Calculated properties

rev-vdW-DF2 predicts that CH₃OH* + F* → CH₃O* + HF* on Ru(0001) predosed to 11.8 F per nm² (1.02 nm² cell) (remark: this method missed its lab check on clean surfaces' barriers; only an estimate, as no saddle converged; it binds differently on the clean surface) has an energy of the transition state less that on the clean surface, both relative to the gas of 1.04 eV.
RPBE//rev-vdW-DF2 gives NH₃* → NH₂* + H* on Cp-precovered Ir(211) (1.6 Cp/nm²) (1.82 nm² cell) (remark: the clean surface's cell may differ in width) an energy of the transition state less that on the clean surface, both relative to the gas of 0.33 eV.